Simulation summary

compound	space group	functional	calculated bandgap [eV]
Ni2Pd	Pnma	DFT-r2SCAN	0.00
MgNiCuZn	F-43m	DFT-r2SCAN	0.00